AuSb2 (Pa-3), Bi substituting for Sb, 1 in 16 by r2SCAN (remark: doubtful: it includes the strain energy of another functional's geometry) -> substitution energy E_sub 0.1 eV
zinc-blende GaAs (F-43m), Hg substituting for Ga, 1 in 16 by PBE (remark: doubtful) -> substitution energy E_sub 1.4 eV
ScAlIn2N4 (No. 10), Sn substitutional on In (site 2 of 2), under -1% of biaxial strain in the (001) plane (on the ordered crystal's own axes), 1 in 8 by PBE -> substitution energy E_sub 0.9 eV
CoPt2NiSi4 (No. 6), Fe substitutional on Ni, 1 in 4 by r2SCAN -> substitution energy E_sub 0.5 eV
B2 PdIn, Ag substitutional on In, 1 in 16 by PBE (remark: doubtful: it includes the strain energy of another functional's geometry) -> substitution energy E_sub 0.2 eV
SiGe (No. 166), As substitutional on Ge, 1 in 14 by revPBE (remark: doubtful: it includes the strain energy of another functional's geometry) -> substitution energy E_sub 0.5 eV
HfZrTi2O8 (No. 25), N substitutional on O (site 4 of 8), 1 in 16 by SevenNet-l3i5 (machine-learned potential) -> substitution energy E_sub 5.4 eV
TiWCS (No. 187), Mo substitutional on W, 1 in 8 by PBE (remark: doubtful: it includes the strain energy of another functional's geometry) -> substitution energy E_sub -0.5 eV
GeSi5N8 (No. 82), B substitutional on Si (site 2 of 2), 1 in 20 by PBE -> substitution energy E_sub 2.9 eV
GaAl2Sb3 (No. 156), Si substitutional on Sb (next to 1 Al and 3 Ga), 1 in 12 by PBEsol -> substitution energy E_sub 0.9 eV
Ag2ZnSiO4 (Pc), Ge substituting for Si, 1 in 4 by optB88-vdW (remark: doubtful: it includes the strain energy of another functional's geometry) -> substitution energy E_sub 3.7 eV
ZrHg3 (No. 221), Sn substitutional on Zr, 1 in 8 by PET-OMat-S (machine-learned potential) -> substitution energy E_sub 0.8 eV
CuBiSCl2 (No. 63), As substitutional on S, 1 in 6 by PBEsol+D3(BJ) (remark: doubtful: it includes the strain energy of another functional's geometry) -> substitution energy E_sub 1.7 eV
HfSiTe, Br substitutional on Te in a sheet, under +0.5% of biaxial strain in its plane, 1 in 8 by rev-vdW-DF2 (remark: doubtful: it includes the strain energy of another functional's geometry) -> substitution energy E_sub -0.7 eV
GaAl4P5 (Cm), C substituting for P (site 3 of 5), 1 in 15 by r2SCAN (remark: doubtful: it includes the strain energy of another functional's geometry) -> substitution energy E_sub 2.8 eV
Hf2Si3C5 (No. 8), Ta substitutional on Hf (site 1 of 2), 1 in 6 by WC (remark: doubtful: it includes the strain energy of another functional's geometry) -> substitution energy E_sub 0.4 eV
beta-GaSe (P63/mmc), Cd substituting for Ga, 1 in 16 by LDA (remark: doubtful: it includes the strain energy of another functional's geometry) -> substitution energy E_sub 1.0 eV
Ru2Pt (No. 155), Pd substitutional on Ru (next to 6 Pt and 6 Ru), 1 in 16 by r2SCAN -> substitution energy E_sub 0.5 eV
CdHg2ZnTe4 (I-4), In substituting for Cd, 1 in 4 by r2SCAN+D4+SOC (remark: doubtful: it includes the strain energy of another functional's geometry) -> substitution energy E_sub 0.9 eV
cubic SrTiO3 (Pm-3m), Ta substituting for Ti, 1 in 8 by PBEsol (remark: doubtful: it includes the strain energy of another functional's geometry) -> substitution energy E_sub 0.6 eV
InS (No. 194), Zn substitutional on In, 1 in 16 by MACE-MPA-0 (machine-learned potential) (remark: doubtful: it includes the strain energy of another functional's geometry) -> substitution energy E_sub 0.5 eV
YSc4InN6 (No. 8), Hf substitutional on Sc (site 3 of 4), 1 in 8 by LDA (remark: doubtful: it includes the strain energy of another functional's geometry) -> substitution energy E_sub -0.3 eV
Hf2ZrTiO8 (I-4), Si substituting for Ti, 1 in 4 by PBE -> substitution energy E_sub 1.1 eV
VNbAs2Cl2 (P2/m), Ta substituting for Nb, 1 in 4 by r2SCAN (remark: doubtful: it includes the strain energy of another functional's geometry) -> substitution energy E_sub 0.3 eV
C15 YIr2, Cu substitutional on Ir, 1 in 16 by r2SCAN -> substitution energy E_sub 0.6 eV
BaCaNb2O6 (P4mm), Na substituting for Ca, 1 in 4 by PBEsol (remark: doubtful: it includes the strain energy of another functional's geometry) -> substitution energy E_sub 0.8 eV
Te (No. 5), substitutional As atom (site 2 of 2), under +1.5% of biaxial strain in the (11-20) plane, 1 in 24 by LDA -> substitution energy E_sub 0.5 eV
Na2Re2AsP (No. 99), Se substitutional on P, under +3% of biaxial strain in the (001) plane, 1 in 4 by PBE -> substitution energy E_sub 0.7 eV
CoAlO3 (No. 148), In substitutional on Al, 1 in 8 by r2SCAN (remark: doubtful: it includes the strain energy of another functional's geometry) -> substitution energy E_sub 5.0 eV
Sr3CdIrO6 (R-3c), Ga substituting for Ir, 1 in 4 by LDA -> substitution energy E_sub -2.5 eV
AgAlTe2 (No. 6), Pt substitutional on Ag (site 2 of 4), 1 in 8 by r2SCAN (remark: doubtful: it includes the strain energy of another functional's geometry) -> substitution energy E_sub -1.4 eV
cubic antiperovskite Li3OCl, Se substitutional on Cl, 1 in 8 by PET-OMat-S (machine-learned potential) -> substitution energy E_sub 2.3 eV